Calculated properties

DFT-PBEsol predicts that monoclinic GaB3NPAs2 [Cm, No. 8] has an optical extinction coefficient at a wavelength of 193 nm of 3.158.
SevenNet-0 (machine-learned potential) predicts that CdSnSe [R3m] (remark: doubtful: it relaxed to a cell whose proportions differ from the given one's by over 8%) has a lowest optical-branch frequency at the BZ center (negative for an imaginary mode) of 25.65 1/cm.
DFT-PBEsol gives cubic Pb2Ir [Fm-3m, No. 225] an elastic stiffness constant C44 of 23.87 GPa, a ν_VRH of 0.368, an isotropic aggregate VP of 3.155 km s⁻¹, an isotropic aggregate VS of 1.441 km s⁻¹ and a θD from elastic constants of 168.3 K.
r²SCAN+rVV10 gives C22H12Se4 [P-1] a formation energy from the elements of 0.09 eV atom⁻¹.
DFT-HSE06 predicts that rock-salt SnTe has a calculated energy band gap of 0.33 eV. In the lab, SnTe (Fm-3m) shows a band gap of 0.3 eV (NaCl type).
PET-OMat-S (machine-learned potential) predicts that tetragonal Ga2CuNiPt4 [P4/mmm, No. 123] has a cell volume per atom of 14.2 A^3/atom.
HISS predicts that monoclinic C16H11BrO [P21/c, No. 14] (at 1.5 GPa) has a calculated minimum direct band gap of 2.795 eV and a hole eff. mass (directional harmonic avg.) of 2.895 m₀.
HSE06+D3(BJ) predicts that hexagonal NbWS4 [P-6m2, No. 187] has a DOS within ~0.2 eV of EF of 0.326 states/eV per atom.
PET-OMat-S (machine-learned potential) gives RuCrIr6 [P4/mmm] (remark: not the ground state) a cell volume per atom of 14.1 A^3/atom.
TASK predicts that cubic SiCl4 [I-43m, No. 217] has an electron effective mass m* of 3.62 m₀.
DFT-HSE06 gives tetragonal CuCoO4 [I41md, No. 109] (at 12 GPa) a cell volume per atom of 8.4 A^3/atom.
optPBE-vdW gives monoclinic In4Cu4Pb3Mg3 [Cm, No. 8] (Cm order with 88% unlike pairs) a DOS within ~0.4 eV of EF of 0.353 states/eV per atom.